DFT results

Crystal; Case; Theory; Remark; Formation energy relative to CH₄(g), H₂O(g) and H₂(g) [eV]; Coverage-induced change in adsorption energy from the clean surface (positive if weaker) [eV]
CH₃C(O)CHC(CH₂)O adsorbed on Si-terminated IrSi(011) (axes b < a < c) carrying 15.3 preadsorbed Si per nm²; 1.57 nm² cell; rev-vdW-DF2; "this method missed its lab check on clean surfaces; the surface itself rearranges; an adsorbed state may be short-lived; the layer is metastable"; 3.50; -0.01